First-principles data

Q: What does transition-state theory on ωB97M-V//r2SCAN+rVV10 give for the reaction O-[C5H13O2Si]* + MoO2Cl2 → O-MoOCl2(O[C5H13O2Si])* at a full inhibitor layer of trimethoxy(propyl)silane (bound by Si(nPr)(OMe)3 + H* → SiC5H13O2* + CH4O; 2.8 per nm²), less one molecule per cell, on amorphous SiO2 with 4.1 OH per nm² (1.45 nm² cell, gas at 10 Pa) (remark: not checked against measurements; from a constrained structure, not a true saddle; one patch of a glass that a learned potential made; the product can fall back, so it assumes a further step that takes 1 s; the slab has a lower form; the true top may be higher; with estimated vibrations)?
A: The log10 of the net rate per site in s⁻¹ at 250 °C, ignoring competing reactions is -11.8, the log10 of the net rate per site in s⁻¹ at 400 °C, ignoring competing reactions is -12.2 and the log10 of the net rate per site in s⁻¹ at 550 °C, ignoring competing reactions is -12.5.